Simulation summary

HISS+SOC run on Pb2Sn2HgS5 (Cm), (010) surface, 8.3 Å film finished: VBM depth below vacuum = 5.27 eV
GGA-PBEsol run on LaBaNO (Pca2_1, No. 29), (010) slab, 8.6 Å film finished: VBM depth below vacuum = 1.68 eV
vdW-DF-C09 run on cesium vanadium fluoride Cs2VF4 (I4/mmm, No. 139), (001) slab, 21.9 Å film (remark: not the ground state) finished: VBM depth below vacuum = 0.42 eV
HSE06 run on Hf3S4Se2, vanadium on the hafnium site in a sheet, 1 in 12 finished: VBM depth below vacuum = 6.55 eV
LDA run on CaGeSeO6 (P312, No. 149), (11-20) slab, 7.3 Å film finished: VBM depth below vacuum = 7.21 eV
r²SCAN run on titanium ruthenium oxide TiRuO3 (P2_1/m, No. 11), (100) slab, 10.4 Å film finished: VBM depth below vacuum = 5.63 eV
r²SCAN run on TiBa2S3Se (Immm, No. 71), (010) slab, 7.3 Å film finished: VBM depth below vacuum = 4.42 eV
r²SCAN run on cadmium mercury sulfide CdHg2S3 (I-4m2, No. 119), (100) slab, 6.2 Å film finished: VBM depth below vacuum = 5.81 eV
r²SCAN run on MgZnSSe (P63mc), (10-10) surface, 3.5 Å film finished: VBM depth below vacuum = 6.17 eV
SOGGA run on indium tin iodide InSnI3 (C2/m, No. 12), (110) slab, 8.6 Å film finished: VBM depth below vacuum = 5.54 eV
r²SCAN run on InBa2O3Br (P4/nmm, No. 129), (100) slab, 8.5 Å film finished: VBM depth below vacuum = 5.07 eV
r²SCAN run on Mg3SSe2 (Immm, No. 71), (100) slab, 9.5 Å film finished: VBM depth below vacuum = 5.07 eV